DFT results

At the DFT (r2SCAN) level, La$_2$Pt$_3$InSn$_4$ (space group P$\bar{4}$m2) shows a states at the Fermi level of 0.34 per eV per atom. At the DFT (r2SCAN) level, Ba$_5$Pd$_2$Bi (space group I4/mcm) shows a states at the Fermi level of 0.85 per eV per atom. According to DFT (r2SCAN), La$_2$Ni$_4$AgGe$_3$ (space group P$\bar{4}$m2) has a states at the Fermi level of 0.68 per eV per atom. According to DFT (r2SCAN), WRu5Si4 (space group P4/mmm) has a states at the Fermi level of 0.25 per eV per atom. According to DFT (r2SCAN), Ba2Pt2In (space group C2/c) has a states at the Fermi level of 0.30 per eV per atom. At the DFT (r2SCAN) level, PdCu$_3$Al$_2$ (space group Fddd) shows a states at the Fermi level of 0.27 per eV per atom. At the DFT (r2SCAN) level, Hf$_4$FeAl (space group P4/mcc) shows a states at the Fermi level of 0.72 per eV per atom. According to DFT (r2SCAN), Sr2Ag4In5 (space group Immm) has a states at the Fermi level of 0.37 per eV per atom.